Simulation summary

N out-diffusion at the stepped Ir(211) surface, N areal density 1.4 nm⁻², from the energetically preferred site 2.15–4.3 Å below the surface to that in the top 2.15 Å by BEEF-vdW on rescaled rev-vdW-DF2 geometries → overall activation energy (no ZPE) 1.61 eV
α-cristobalite SiO2(101) with 4.9 single silanols per nm², reaction O-H* + CoCp2 → O-Co(C5H5)* + CpH (first ligand exchange), 1.63 nm² cell by rev-vdW-DF2//r²SCAN+rVV10 (remark: r2SCAN+rVV10 missed its lab check on barriers; a higher saddle may lie on the way; a spin crossing wasn't calculated; its electronic state is in doubt) → ΔE‡_overall, largest rise from any state to a subsequent one, desorption step included 2.10 eV
Cl-covered Si(001)-2×1, reaction Si2H6(g) + Cl* → SiH3* + SiH3Cl(g) (exchange with a surface group; the two bonds swap partners) at a surface Ge atom next to Si, surface supercell of 2.36 nm² by r²SCAN+rVV10 (remark: not checked against measurements; includes a rearrangement after desorption) → ΔE‡_overall, largest rise from any state to a subsequent one, desorption step included 2.12 eV
outward diffusion of O at the Ni/Si-terminated NiSi(111) surface, axes b < a < c, the most weakly bound atom of an adsorbed layer of 5.2 O atoms/nm² (4 per cell), with the others left on the surface, from its most stable site 2.15 to 4.3 Å deep to that up to 2.15 Å deep by r²SCAN+rVV10 on rescaled rev-vdW-DF2 geometries (remark: not checked against measurements; the layer reconstructs the surface, and other reconstructions may be lower; a lower route may have been missed) → overall activation energy (no ZPE) 1.05 eV
Nb(110) with 3.3 F per nm² on its terrace, etch step *NbF2 + *F → NbF3(g) (the Nb is an adatom, and takes F from the terrace), 1.23 nm² cell by RPBE//r²SCAN+rVV10 (remark: not checked against measurements; the open-shell product is less sure) → max_(i<j) (E$_{j}$ − E$_{i}$) along the reaction path, including desorption 2.86 eV
outward diffusion of N at the ferromagnetic Co(0001) surface, 2.1 nitrogen atoms per square nanometer, reaching the best surface site from the best buried site no deeper than 2.15 Å by rev-vdW-DF2 → overall activation energy (no ZPE) 0.53 eV, zero-point vibrational energy (ZPVE) correction to the barrier height -0.01 eV, attempt frequency at 300 °C 6.8e+12 s⁻¹
inward diffusion of H at the stepped Mo(321) surface, 1.8 H atoms/nm², from its most stable site up to 2.15 Å deep to that 2.15 to 4.3 Å deep by rev-vdW-DF2 → overall activation energy (no ZPE) 0.23 eV, zero-point vibrational energy (ZPVE) correction to the barrier height -0.04 eV, attempt frequency at 300 °C 1.1e+13 s⁻¹
hydroxylated monoclinic ZrO$_{2}$($\bar{1}$11), with 4.5 bridging OH per nm², etch step *Zr + *OH + HF(g) + H2O(g) → *Zr-F + H2O(g) + H2O(g) (HF turning OH into H2O, with H2O as the proton's relay), cell area 1.33 nm² by RPBE//r²SCAN+rVV10 (remark: not checked against measurements; no saddle was found; the barrier from the intact adsorbed state is unknown) → max_(i<j) (E$_{j}$ − E$_{i}$) along the reaction path, including desorption 0.91 eV
H-passivated InP(001) with a 2×2 reconstruction, reaction Ga(C2H5)3(g) + H* → Ga(C2H5)2* + C2H6(g) (exchange with a surface group; the molecule's C atom bonds to the surface group's H atom, and the rest of the molecule stays on the surface) at a surface P atom, one hydrogen bonded to each dimer, in-plane cell area 1.39 nm² by HSE06-D3(BJ)//r²SCAN+rVV10 (remark: not checked against measurements; includes a rearrangement after desorption) → ΔE‡_overall, largest rise from any state to a subsequent one, desorption step included 0.95 eV
out-diffusion of hydrogen at the (111) face of copper, adsorbed hydrogen at 9.9 atoms per nm² (5 per cell), only the most loosely bound atom below the surface, moving from its most favorable site between 2.15 and 4.3 Å deep to the most favorable one at most 2.15 Å deep by rev-vdW-DF2 (remark: not checked against measurements) → overall activation energy (no ZPE) 0.30 eV, zero-point vibrational energy (ZPVE) correction to the barrier height 0.06 eV, attempt frequency at 300 °C 6.8e+12 s⁻¹
inward hopping of C atoms at the NiAl(110) surface with Al/Ni termination, C areal density 1.4 nm⁻², from the energetically preferred site in the top 2.15 Å to that 2.15–4.3 Å below the surface by BEEF-vdW on rescaled rev-vdW-DF2 geometries (remark: not checked against measurements; a whole plane shifted sideways, so it may depend on the slab's size) → overall activation energy (no ZPE) 0.89 eV
H-passivated Si(100)-(2×1), each dimer atom bonded to one H, reaction Si-H* + Hf(NEtMe)4 → Si-NEtMe* + HfH(NEtMe)3 (ligand's swap with surface hydrogen), surface supercell of 1.18 nm² by r²SCAN+rVV10 (remark: not checked against measurements) → ΔE‡_overall, largest rise from any state to a subsequent one, desorption step included 1.27 eV
fluorinated β-Ga$_{2}$O$_{3}$(010) with 11.6 F/nm², ligand transfer F* + Zn(C2H5)2 → C2H5* + ZnF(C2H5), which hands C2H5 to a top Ga atom (originally bonded to 3 F and 2 O), cell area 1.37 nm² by rev-vdW-DF2//r²SCAN+rVV10 (remark: r2SCAN+rVV10 missed its lab check on barriers; no saddle was found; the barrier from the intact adsorbed state is unknown; the product has a lower form; the surface is metastable, as it has a lower form) → max_(i<j) (E$_{j}$ − E$_{i}$) along the reaction path, including desorption 1.84 eV
oxygen ingress at the (110) face of tantalum, O areal density 1.6 nm⁻², from the energetically preferred site in the top 2.15 Å to that 2.15–4.3 Å below the surface by BEEF-vdW on rescaled rev-vdW-DF2 geometries → overall activation energy (no ZPE) 0.80 eV
diffusion of subsurface N toward the Si-terminated tetragonal MoSi$_{2}$(112) surface, 1.2 nitrogen atoms per square nanometer, reaching the best surface site from the best buried site no deeper than 2.15 Å by r²SCAN+rVV10 on rescaled rev-vdW-DF2 geometries (remark: not checked against measurements) → overall activation energy (no ZPE) 0.41 eV
outward diffusion of H at the Ru(0001) surface, 1.7 H atoms/nm², from its most stable site 2.15 to 4.3 Å deep to that up to 2.15 Å deep by BEEF-vdW on rescaled rev-vdW-DF2 geometries → overall activation energy (no ZPE) 0.64 eV
near-surface F diffusion into the Si-terminated C54-TiSi$_{2}$(111) slab, axes a < b < c, the most weakly bound atom of an adsorbed layer of 4.4 F atoms/nm² (3 per cell), with the others left on the surface, from its most stable site on the surface to that up to 2.15 Å deep by RPBE on rescaled rev-vdW-DF2 geometries (remark: not checked against measurements; the clean surface is partly reconstructed; metastable, as a structure with another adatom moved lies lower; a lower route may have been missed; the saddle leads to a state with another adatom moved) → overall activation energy (no ZPE) 3.20 eV
inward diffusion of N at the Pt(111) surface, the most weakly bound atom of an adsorbed layer of 4.2 N atoms/nm² (2 per cell), with the others left on the surface, from its most stable site on the surface to that up to 2.15 Å deep by RPBE on rescaled rev-vdW-DF2 geometries (remark: not checked against measurements; metastable, as a structure with two adatoms bonded lies lower) → overall activation energy (no ZPE) 0.90 eV
inward hopping of H atoms at the RhAl(110) surface with Al/Rh termination, from the most stable adsorbed state of H to its most stable absorbed state at depth ≤ 2.15 Å, at 1.3 atoms/nm² by rev-vdW-DF2 (remark: not checked against measurements) → overall activation energy (no ZPE) 1.20 eV, zero-point vibrational energy (ZPVE) correction to the barrier height 0.01 eV, attempt frequency at 300 °C 7.8e+12 s⁻¹
C diffusion away from the bulk at the Al-terminated RuAl(100) surface, C areal density 1.4 nm⁻², from the energetically preferred site 2.15–4.3 Å below the surface to that in the top 2.15 Å by r²SCAN+rVV10 on rescaled rev-vdW-DF2 geometries (remark: not checked against measurements) → overall activation energy (no ZPE) 2.38 eV
bare (110) surface of rutile TiO$_{2}$, etch step *Ti + *OH + HCl(g) → *Ti-Cl + H2O(g) (HCl turning OH into H2O; once the site has reacted with 1 HCl), cell area 1.15 nm² by rev-vdW-DF2//r²SCAN+rVV10 (remark: not checked against measurements; a better way to the gas may need less; no saddle was found; sensitive to the slab's thickness) → max_(i<j) (E$_{j}$ − E$_{i}$) along the reaction path, including desorption 1.65 eV
N out-diffusion at the Al-terminated θ-CuAl$_{2}$(001) surface, adsorbed nitrogen at 5.5 atoms per nm² (4 per cell), only the most loosely bound atom below the surface, moving from its most favorable site between 2.15 and 4.3 Å deep to the most favorable one at most 2.15 Å deep by rev-vdW-DF2 (remark: not checked against measurements) → overall activation energy (no ZPE) 1.05 eV, zero-point vibrational energy (ZPVE) correction to the barrier height -0.02 eV, attempt frequency at 300 °C 8e+12 s⁻¹
otherwise H-passivated InN(0001) slab with the 2×2 N-adatom structure, reaction NH2* + H* → NH3(g) (recombinative desorption) at an adatom and the nearest rest atom (N-H and In-NH2), surface supercell of 1.30 nm² by HSE06-D3(BJ)//r²SCAN+rVV10 (remark: r2SCAN+rVV10 missed its lab check on barriers; a structure isn't fully relaxed) → ΔE‡_overall, largest rise from any state to a subsequent one, desorption step included 2.86 eV
Ge(110):Cl, reaction GeH4(g) + Cl* → H* + GeH3Cl(g) (exchange with a surface group; the two bonds swap partners) at a surface Ge atom, surface supercell of 1.36 nm² by ωB97M-V//r²SCAN+rVV10 (remark: not checked against measurements; includes a rearrangement after desorption; includes the strain of a crowded layer) → ΔE‡_overall, largest rise from any state to a subsequent one, desorption step included 2.07 eV